Computed values

With r²SCAN with semicore states, we obtain for an O atom (bonded to 2 In and 1 Ga at 1.83 to 2.15 Å) (the higher in coupling of 2 such) in amorphous In-Ga-Zn-O (In:Ga:Zn = 2:1:2) (pristine structure from quench run 7) (remark: such values missed their lab check; a learned potential made the glass) a nuclear quadrupole coupling constant C_Q of ¹⁷O of 5.65 MHz.

With r2SCAN, we obtain for an In atom (bonded to 4 O; 3.44 Å from the defect) at interstitial H (charge -1; as H on metal; nearest metals Zn at 1.9 Å, In at 1.9 Å, Zn at 2.1 Å, Zn at 2.2 Å and In at 3.4 Å) in amorphous In-Ga-Zn-O (In:Ga:Zn = 2:1:3) (remark: such values missed their lab check, which had only other elements; a learned potential made the glass; usually not the lowest form at this charge; includes a lasting rearrangement of the glass) a ¹¹⁵In C_Q of -284 MHz and an asymmetry parameter η of the electric field gradient tensor of 0.69.

With rev-vdW-DF2//r²SCAN+rVV10, we obtain for the reaction OH* + HCOOH → O2CH* + H2O (surface group's replacement) on hydroxylated bixbyite In₂O₃(111), OH_br density = 3.4 nm⁻² (br = bridging) (lateral cell area of 1.78 nm²) (remark: not checked against measurements; a more strongly bound state lies off this path) an adsorption energy before reaction, E(adsorbed) − E(separated) of -0.80 eV.

With r2SCAN, we obtain for tungsten replacing silicon at the Frank partial dislocation bordering an inserted extra plane in silicon [Fd-3m, no. 227] (Burgers vector 1/3⟨111⟩, line along ⟨110⟩, fault plane (111), core structure: 5/7 ring, with every atom fourfold, one defect per 15.4 Å of line) (remark: this method missed its lab check) a dislocation binding energy for a Fermi level 0.16 eV above the valence band maximum, positive if attractive of 1.52 eV and a dislocation binding energy for a Fermi level 0.42 eV above the valence band maximum, positive if attractive of 1.52 eV.

With r²SCAN+rVV10, we obtain for the band of the Si-O stretch of OH bonded to Hf and Si (one mode per cell) at the reacting site after the step Hf-O-H* + HfCl4 → Hf-O-HfCl3* + HCl (earlier: HfCl4 binds at O-H and loses Cl as HCl, then H2O replaces the grafted group's Cl with OH, releasing HCl (three times)) on α-cristobalite SiO₂(101) surface with 4.9 single silanol groups per nm² (A_cell = 1.6 nm²) (remark: the product may have lower forms) an average bond length for the stretching mode of 1.686 Å and a bond-parallel Cartesian force constant k∥ between the two bonded atoms of 17.4 eV/Å².

Calculations on As on Si's site next to Cl on C's site in 4H-SiC [P63mc] (in its lowest form at each charge) with r2SCAN (remark: not checked against measurements) yield an E(+/0) - E_VBM of 2.04 eV, a pressure coefficient of the energy separation from the VBM up to the (+1/0) level of 5 meV/GPa and a linear pressure coefficient of E_CBM − ε(+1/0) of -3 meV/GPa.

Calculations on N on the O site in ordered Hf₀.₅Zr₀.₅O₂ [Pc, no. 7] (O site, 2 Hf + 2 Zr neighbours at a mean 2.19 Å, net moment 1 μB at charge +4 and 0 μB at charge +3) with DD-r²SCAN (remark: it has rearranged away from the named sites; one charge is never the lowest (negative U); the host also self-traps holes; from an extrapolated curve; such barriers missed their lab check, and real ones can be far lower) yield a classical barrier for hole capture at charge state +3 (configuration-coordinate diagram) of 0.00 eV.

Calculations on the band of the antisymmetric Hf-O stretch of O bonded to three Hf (mixed with the skeletal bend at Hf bonded to two Cl and four O; Hf-O stretch of O bonded to two Hf; one mode per cell) at the reacting site after the step O-H* + O-HfCl3* → (O)2HfCl2* + HCl (earlier: HfCl4 binds at O-H and loses Cl as HCl) on amorphous HfO₂ with 6.7 OH/nm² (A_cell = 1.2 nm²) with PBEsol (remark: one small patch, and a learned potential made the glass; the product may have lower forms) yield an average bond length for the stretching mode of 2.032 Å.

With rev-vdW-DF2, we obtain for the reaction Ir(C2H4)2(acac)* → Ir(C2H4)2* + acac* on Ir(111) precovered with 5.0 C2H5 per nm² (1.61 nm² cell, acac: acetylacetonate) (remark: this method missed its lab check on clean surfaces' barriers; the barrier may be too high, as the path starts above the reactants' lowest state; DFT didn't follow the whole path; it binds differently on the clean surface) a ΔETS relative to the clean surface (gas-phase reference for both) of 4.08 eV.

Calculations on Zr on the Al site paired with a N monovacancy in aluminum nitride (charge +1, spin 1/2, about Cs symmetry, nucleus: Zr with 4 N at 2.04 to 2.79 Å, part of the defect and with the most spin) with DD-PBE0 on HSE06 geometries (remark: hardly checked against measurements for such a metal; much of the isotropic part may be the PAW potential's error; the isotropic part is numerically unsure by about 3 MHz; the orbital term is left out, and may be large; the isotropic part lacks core polarization) yield a ⁹¹Zr Fermi contact term A_iso of 36.5 MHz.

Calculations on an O atom (in CH3O3S; bonded to S, and to Ga of the surface) of the adsorbed product of the step OH* + MeSO3H → O3SMe* + H2O on OH-terminated β-Ga₂O₃(010) with 5.8 terminal and 5.8 bridging hydroxyls per nm² (areal coverage of 0.73 per square nanometer) with r²SCAN ΔSCF on r²SCAN+rVV10 geometries (remark: its lab check passed, but had no case like this; the product may have lower forms) yield an O 1s BE (vs. E_vac of the adsorbate-free surface, one-point calibration to experiment) of 537.33 eV, a XPS chemical shift of O 1s from the substrate component of 1.59 eV, an initial-state contribution to the O 1s core-level shift relative to the substrate peak of 0.73 eV and a final-state relaxation term in BE(O 1s) − BE(substrate O 1s) of 0.86 eV.

Calculations on an O atom (bonded to 1 In and 2 Zn; to 2 In and 2 Zn without the defect; 1.70 Å from the defect) at interstitial H (charge +1; as a hydroxyl; nearest metals Zn at 2.4 Å, In at 2.5 Å, Zn at 2.5 Å, In at 2.6 Å and Zn at 2.7 Å) in amorphous In-Ga-Zn-O (In:Ga:Zn = 1:1:4) with r2SCAN (remark: not checked against measurements; a learned potential made the glass; includes a lasting rearrangement of the glass; without the cell's charged background, about 0.2 eV higher per unit of positive charge; with the core hole its sign may differ) yield an initial-state chemical shift of the O 1s binding energy from its mean in the defect-free film of -0.34 eV and a ΔEB(O 1s, initial state) with respect to the same site in the defect-free cell of 0.00 eV.